crystal	case	method	remark	EFS − EIS [eV]
an O vacancy near the interface of SiO2 on the polar faces of 4H-SiC	0.4 Å into the amorphous SiO2 from interface 2, the C face, (000-1), of 4H-SiC against SiO2, total charge 0, reaction: Si-C + NH3 → Si-NH2 + H-C	RPBE	one path at one site in one model; an end point may not be fully relaxed; not checked against measurements	-0.75
an O vacancy near the interface of GeO2 on Ge(001)	5.1 Å into the amorphous GeO2 from interface 2, total charge 0, reaction: Ge-Ge + H2O → Ge-OH + H-Ge	RPBE	one path at one site in one model; may include a change elsewhere in the stack; not checked against measurements	-0.32